Simulation summary

- NaLuO2 in R3m: HSE06 hybrid DFT calculated direct band gap 5.13 eV, density 7.15 g/cm3, formation energy with respect to competing phases 25 meV/atom
- As<sub>7</sub>Rb<sub>3</sub> in P-1, triclinic: r2SCAN+rVV10 formation energy with respect to competing phases 11 meV/atom